Calculated properties

A dilute Sb solute in A15 Nb3Ge (Pm-3n) was studied in r2SCAN, where its heat of solution of Sb on Ge's site equals -1.58 eV, its heat of solution of Sb on Ge's site at saturation equals -0.13 eV and its change of volume by one atom of Sb on Ge's site equals 5.8 Å³.